First-principles data

GGA-PBEsol gives hexagonal V4Pd3 (No. 191) an atomic volume of 14.1 Å^3/atom.
GGA-PBEsol predicts that a (11-20) slab of rhombohedral Co3Pd2Ni3 (No. 160) (film thickness 3.8 Å) has an electron work function of 4.66 eV.
r2SCAN+SOC gives a (110) slab of tetragonal Hf2PdCu (No. 123) (film thickness 4.6 Å) a density of states within about 0.2 eV of the Fermi energy of 1.377 states/eV per atom.
HSE predicts that S-site Te (Te_S) (next to 2 Hf and 1 Zr) in a sheet of HfZrS2Se2 (on 1 of 12 sublattice sites) (remark: doubtful: it includes the strain energy of another functional's geometry) has a substitution energy E_sub of 1.12 eV.
HISS gives a (11-20) slab of hexagonal ZrCuSn (No. 187) (film thickness 8.8 Å) a theoretical energy gap of 0.00 eV.
r2SCAN+SOC predicts that Nb-site Mo (Mo_Nb) (next to 4 Ge, 4 Nb, 4 Ni and 1 Si) in tetragonal Nb2Ni2GeSi (No. 99) (on 1 of 8 sublattice sites) has a substitution energy E_sub of 0.82 eV.
AM05 gives a (110) slab of Heusler MnPd2In (film thickness 6.7 Å) (remark: doubtful: it includes the strain energy of another functional's geometry) a surface energy of 1.43 J m-2.
DFT-LDA gives a neutral Si-on-Fe antisite (Si_Fe) (14-fold site) in orthorhombic Fe5Al2Si (No. 69) (32 atoms/cell) (remark: doubtful: the cell, or its vacuum, may be too small for this result) a total magnetization of the cell of 0.082 μB.
HSE06+D3(BJ) gives a two-dimensional crystal of monoclinic TaPdNiTe3 (No. 11) (1L) a density of states within about 0.2 eV of the Fermi energy of 0.191 states/eV per atom.
r²SCAN predicts that rhombohedral Ti4Ir3 (No. 148) has an atomic volume of 14.9 Å^3/atom.
HSE predicts that a neutral Li interstitial in AcScTeO6 (P312) (27-atom cell) has a theoretical widest gap in the density of states around E_F of 4.168 eV and a theoretical ε(lowest unoccupied) − ε(highest occupied) of 0.000 eV.
DD-r2SCANH predicts that a neutral Be vacancy in BeZnS2 (I-42d) (32-atom cell) (remark: doubtful) has a total magnetization of the cell of 0.250 μB and a largest atomic spin magnetic moment of 0.053 μB.
GGA-PBEsol gives Sn-site Sb (Sb_Sn) in rhombohedral YScPd4Sn2 (No. 166) (on 1 of 8 sublattice sites) a substitution energy E_sub of 0.07 eV.
HSE gives Mg substituting for Cu in stannite Cu2CdGeSe4 (I-42m) (1 in 8) a theoretical ε(lowest unoccupied) − ε(highest occupied) of 0.000 eV.
GGA-PBEsol gives a neutral In-on-Y antisite (In_Y) in trigonal YAuIn (No. 157) (27-atom cell, μ_i = μ_i(pure element)) an E_f of 1.92 eV.
vdW-DF-cx gives a neutral Ni monovacancy (V_Ni) (12-fold site) in orthorhombic TiNi3Si4 (No. 26) (32-atom cell, μ_i = μ_i(pure element)) (remark: doubtful: it includes the strain energy of another functional's geometry) an E_f of 1.84 eV.
r²SCAN gives the (001) surface of Ti6CO2 (Pnnm) (13.3 Å film) a mean nearest-neighbour (NN) spacing of 2.053 Å, a separation of the film's two opposite outermost atomic planes of 11.83 Å and a shortest interatomic distance d_min of 1.948 Å.
HSE gives cubic Cd3PbS4 (No. 221) a density of states within about 0.4 eV of the Fermi energy of 0.077 states/eV per atom.
r2SCAN+SOC gives Zr-site Y (Y_Zr) in trigonal ZrTa2SiC4 (No. 156) (on 1 of 4 sublattice sites) a substitution energy E_sub of 0.70 eV.
HSE gives S-site P (P_S) (4-fold site) in rhombohedral Rh3S8 (No. 148) (on 1 of 24 sublattice sites) a density of states within about 0.4 eV of the Fermi energy of 0.230 states/eV per atom.
HSE gives Sn-site vanadium in dolomite-type BaB2SnO6 (on 1 of 4 sublattice sites) (remark: doubtful: it includes the strain energy of another functional's geometry) a substitution energy E_sub of -2.28 eV.
rVV10 predicts that a neutral Mo vacancy in TiMo2NbS8 (Imm2) (24-atom cell) (remark: doubtful: the cell, or its vacuum, may be too small for this result) has a density of states within about 0.4 eV of the Fermi energy of 0.468 states/eV per atom, a near-E_F spin polarization of 10.63 % and a total magnetization of the cell of 2.016 μB.
HSE predicts that a (110) surface slab of Mg2ZrTi (ca. 8 Å thick, outermost magnesium exchanged for zinc) has a theoretical energy gap of 0.00 eV.
rVV10 gives Os substituting for Mn (8-fold site) in VMn2Se3 (Pm) (1 in 8) (remark: doubtful: the moment doesn't fit the electron count, so bands are partly filled on this k-mesh) a total magnetization of the cell of 2.186 μB and a largest atomic spin magnetic moment of 3.003 μB.
HSE predicts that the (11-20) surface of GaAl4AsSb4 (R3m) (6.4 Å film) has a theoretical min. direct gap of 0.761 eV.
v2-sregTM gives a (001) film of Y2O3 (about 13 Å thick, with Gd for the outermost Y) a conduction band minimum below the vacuum level of 1.74 eV.
WC predicts that a (11-20) slab of hexagonal ScSH (No. 187) (film thickness 3.5 Å) has an ionization energy of 6.01 eV.
PBEsol+D3(BJ) predicts that neutral interstitial H (H_i) in tetragonal beryllium selenide (No. 129) (64 atoms/cell) has a total magnetization of the cell of 1 μB and a largest atomic spin magnetic moment of 0.199 μB.
GGA-PBEsol predicts that In-site Mg (Mg_In) in trigonal AgZnIn (No. 156) (on 1 of 9 sublattice sites) (remark: doubtful) has a density of states within about 0.4 eV of the Fermi energy of 0.303 states/eV per atom.
r²SCAN gives a (101) surface slab of Sc3Ru2Pt (roughly 12 Å in thickness, a {310} face of the cubic parent, outermost ruthenium substituted with cobalt) (remark: doubtful) an electron work function of 3.24 eV.
r²SCAN predicts that W-site Ta (Ta_W) in triclinic K2WO3S (No. 2) (on 1 of 4 sublattice sites) has a total magnetization of the cell of 1 μB and a largest atomic spin magnetic moment of 0.438 μB.
HSE gives a (100) slab of tetragonal V8Au (No. 139) (film thickness 4.4 Å) a theoretical energy gap of 0.00 eV.